DFT results

1. C8 Ge7 Nb1 (P3m1, No. 156): DFT-LDA formation energy per atom 0.40 eV atom⁻¹
2. Bi2 Ca1 Hf1 O6 (R3, No. 146): MACE-MPA-0 (machine-learned potential) formation energy per atom -2.44 eV atom⁻¹
3. Ag1 Eu2 Pd2 (C2/c, No. 15): HSE formation energy per atom -0.65 eV atom⁻¹
4. Cd1 Cs1 Gd1 Se3 (Cmcm, No. 63): r²SCAN formation energy per atom -1.60 eV atom⁻¹
5. Cu6 S5 Se1 (R3m, No. 160): r²SCAN formation energy per atom -0.26 eV atom⁻¹
6. Hf6Ga2B (P4/mmm): r²SCAN formation energy per atom -0.32 eV atom⁻¹
7. Ag1 Cs2 F6 Na1 (Fm-3m, No. 225): DFT-LDA formation energy per atom -2.45 eV atom⁻¹
8. BaCuGa2 (Cmcm): SOGGA formation energy per atom -0.37 eV atom⁻¹
9. Mg5 Sr1 Te6 (C2/m, No. 12): HSE (remark: doubtful: it includes the strain energy of another functional's geometry) formation energy per atom -1.10 eV atom⁻¹
10. MoPdB2 (Pnma): r²SCAN formation energy per atom -0.23 eV atom⁻¹
11. Mn1 Nb1 Zn4 (F-43m, No. 216): HSE (remark: doubtful: it includes the strain energy of another functional's geometry) formation energy per atom -0.03 eV atom⁻¹
12. Ni7Co (R-3m): HSE (remark: doubtful) formation energy per atom 0.02 eV atom⁻¹